Computed values

compound & symmetry & system & theory & remark & result \\
\hline
FeAsO4 & C2 & - & DFT (PBEsol) & doubtful & harmonic mean of the directional hole effective masses 3.493 m0 \\
Zn$_2$Cd$_5$S$_6$Se & R3m & uniaxial strain ε = -1% along [0001] & r2SCAN meta-GGA & - & harmonic mean of the directional hole effective masses 0.397 m0; E(ε) − E(0) 0.713 meV/atom; uniaxial tensile stress (negative in compression) -0.802 GPa \\
n-decane (C$_{10}$H$_{22}$) & - & under 0.5 GPa & r²SCAN+D3(BJ) & doubtful & harmonic mean of the directional hole effective masses 2.442 m0 \\
NbBi$_2$KS$_6$ & C2/m & - & r2SCAN meta-GGA & - & harmonic mean of the directional hole effective masses 0.879 m0 \\